Calculated properties

Formula, Space group, Functional, Remark, Result
Ga3AgY2, P6_3/mmc, DFT-r2SCAN, -, formation energy per atom -0.66 eV atom⁻¹
C2H18N8O8P2, P-1, r2SCAN+rVV10, -, DOS effective mass md* of the conduction band 0.81 mₑ; 300 K effective density of conduction-band states NC 1.8e+19 per cm³; energy of the next conduction band above the lowest one 0.31 eV; effective mass of a hole (m*h) 3.4 mₑ; density of states effective mass of holes 4.5 mₑ; effective density of states at the valence band edge at room temperature 2.4e+20 per cm³
RbFr2H3, I4/mmm, r2SCAN+rVV10 shifted to the HSE06 gap, -, "photon energy hν at the 1 per micron onset of direct absorption 3.03 eV; theoretical E_onset − Eg 0.00 eV; photon energy hν at the 10 per micron onset of direct absorption 3.65 eV; linear absorption coefficient (direct transitions, 589 nm) 0.00 per μm; ideal PCE at 0.5 μm absorber thickness (direct transitions only) 4.2 %"
Au6La2Si3, P-62m, DFT-r2SCAN, -, bare conduction-electron plasma energy Ep 3.55 eV; minimum unscreened plasma energy over polarizations 2.93 eV; lowest-energy plasmon 12.28 eV; localized surface plasmon resonance quality factor −ε1/ε2 at 633 nm 0.16; absorptance averaged over the solar spectrum in the opaque limit 42 %; visible light transmittance of a 10 nm film 33 %
GaPt3Rh, Cmcm, DFT-r2SCAN, -, volume-normalized absorption cross section of a small nanosphere in water (400–700 nm) 12 μm²/μm³; volume-normalized absorption cross section of a small nanosphere in water (700–1350 nm) 3.1 μm²/μm³
InCmSe2, R-3m, r2SCAN+rVV10, -, shortest Cm–Se bond length 2.92 Å; closest In–Se contact distance 3.27 Å
AgSc2C, R-3m, DFT-r2SCAN, "metallic, and in good metals electrons carry most of the heat", bulk-to-shear modulus ratio 2.24; speed of sound (longitudinal) 5.26 km s⁻¹; transverse speed of sound 2.79 km s⁻¹; average sound velocity 3.11 km s⁻¹; Debye temperature (ΘD) 359 K; amorphous limit of the lattice thermal conductivity 0.90 W/m·K
SnPd2Ti2, R-3m, DFT-r2SCAN, -, d ln μ/d ln V of the magnetic moment μ 0.65; K 146 GPa
HgSiSe3, P-1, DFT-HSE06, -, theoretical band-gap energy 2.26 eV
SnSrSe2, Pmn2_1, r2SCAN+rVV10, -, energy separation between the two highest valence bands 0.10 eV
ZrMgSc6, P4/mmm, DFT-r2SCAN, -, average Bader charge of Sc 0.57 e; average Bader charge of Mg -0.82 e; average Bader charge of Zr -2.62 e
AgPdSnSe4, Imma, DFT-r2SCAN, -, theoretical band-gap energy 0.00 eV
AlZn6CuSr2, R-3m, DFT-r2SCAN, -, Vzz(Sr) -4.27 ×10²¹ V/m²; strontium electric field gradient (EFG) asymmetry parameter 0.00; magnitude of CQ(Sr) 31.5 MHz; highest pure quadrupole resonance frequency of strontium 5.25 MHz; Vzz(Cu) 2.38 ×10²¹ V/m²; copper electric field gradient (EFG) asymmetry parameter 0.00
PbP2F12, P-4m2, r2SCAN+rVV10 shifted to the HSE06 gap, -, "photon energy hν at the 1 per micron onset of direct absorption 8.26 eV; theoretical E_onset − Eg 0.16 eV; photon energy hν at the 10 per micron onset of direct absorption 8.26 eV; linear absorption coefficient (direct transitions, 589 nm) 0.00 per μm; ideal PCE at 0.5 μm absorber thickness (direct transitions only) 0.0 %"
CoEuOS, P6_3mc, DFT-r2SCAN, -, formation energy per atom -1.92 eV atom⁻¹
C18H28MnN6O2S2, P-1, r2SCAN+rVV10, -, VB1–VB2 splitting in the spin channel of the VBM 0.74 eV; absolute VBM↑–VBM↓ separation 1.19 eV